First-principles data

Formula & Case & Theory & Remark & Intrinsic coercive field for forward switching, from the steepest slope of the energy path [MV/cm] & Intrinsic coercive field from the maximum slope of the switching path, backward [MV/cm] \\
\hline
polar orthorhombic (Pca21) Hf$_{0.5}$Zr$_{0.5}$O$_2$ with Sr on 3.12% of the cation sites and compensating vacancies on 1.56% of the O sites & (001) film at +1% biaxial strain, one quasi-random Zr16Hf15SrO63 cell, uniform polarization reversal with the polar and spacer layers swapping roles & DFT-LDA & the same calculation in r2SCAN+rVV10 missed its lab check; real films switch at far lower fields & 19.2 & 13.9 \\